## Zn4SeS3 [R3m], interstitial Zn
the study of a defect (r²SCAN, against HSE06's band edges) results
defect formation energy (DFE) with E$_F$ at the center of the band gap, under defect-favoring growth conditions: 2.13 eV
interstitial formation energy at mid-gap (elemental reference): 2.13 eV

## bismuth tantalate [Pnna], iron interstitial
the study of a defect (r²SCAN, against HSE06's band edges) results
defect formation energy (DFE) with E$_F$ at the center of the band gap, under defect-favoring growth conditions: 0.46 eV
interstitial formation energy at mid-gap (elemental reference): -0.08 eV